PbBi2O6 (P312) by r2SCAN+rVV10 → crystallographic density Dx 9.02 g/cc, E_coh 3.89 eV per atom
Tl2BiCu3Se4 (P-1) by r2SCAN+rVV10 → crystallographic density Dx 7.84 g/cc, formation energy ΔEcp relative to the most competing phases 41 meV atom⁻¹, E_coh 3.36 eV per atom
BaPbGaF7 (C2/m) by r²SCAN → crystallographic density Dx 5.65 g/cc, E_coh 4.57 eV per atom
Zr12P13Se11 (Pmm2) by r2SCAN+rVV10 → crystallographic density Dx 5.71 g/cc, formation energy ΔEcp relative to the most competing phases 40 meV atom⁻¹, E_coh 5.38 eV per atom, total density of states (TDOS) at EF 0.26 per eV per atom
MgCuAu4Zn4 (R-3m) by r²SCAN → crystallographic density Dx 12.26 g/cc, formation energy ΔEcp relative to the most competing phases 21 meV atom⁻¹, E_coh 2.78 eV per atom, total density of states (TDOS) at EF 0.23 per eV per atom
Mg2Hf3 (P-3m1) by r²SCAN → crystallographic density Dx 8.61 g/cc, formation energy ΔEcp relative to the most competing phases 62 meV atom⁻¹, E_coh 4.45 eV per atom, total density of states (TDOS) at EF 0.87 per eV per atom
NaLaTiO4 (P4/nmm) by r2SCAN+rVV10 → crystallographic density Dx 4.96 g/cc, E_coh 6.39 eV per atom
Lu4Pd3 (P-3) by r²SCAN → crystallographic density Dx 10.77 g/cc, formation energy ΔEcp relative to the most competing phases 92 meV atom⁻¹, E_coh 4.96 eV per atom, total density of states (TDOS) at EF 0.71 per eV per atom